DFT results

According to DFT (PBEsol), LaZr3 in Pmm2 has a density of electronic states g(E) within roughly 0.2 eV on either side of the Fermi level of 1.276 states/eV per atom, a mean Fermi speed of 2.849 10⁵ m/s, an isotropic shear modulus μ (Hill approximation) of 24.10 GPa, a VRH-averaged elastic modulus E of 63.99 GPa, a free-carrier plasma energy averaged over all directions of 3.929 eV and a direction-averaged ρλ of 11.83 10⁻¹⁶ Ω m². According to r2SCAN meta-GGA, cubic BaMoO3 (+1% strain applied along the [001] axis) has a density of electronic states g(E) within roughly 0.2 eV on either side of the Fermi level of 0.385 states/eV per atom, an E_strain of 0.464 meV/atom and a uniaxial stress (tension positive) of 1.524 GPa. According to HSE06 hybrid DFT, NbTiGe in I4/mmm has a density of electronic states g(E) within roughly 0.2 eV on either side of the Fermi level of 0.416 states/eV per atom, an isotropic shear modulus μ (Hill approximation) of 82.43 GPa, a VRH-averaged elastic modulus E of 213.2 GPa, a C11 of 245.2 GPa, a C12 of 148.1 GPa and a C13 of 106.5 GPa. According to DFT (PBEsol), ordered Au2Sb0.5P0.5Bi in I-4 has a density of electronic states g(E) within roughly 0.2 eV on either side of the Fermi level of 0.455 states/eV per atom.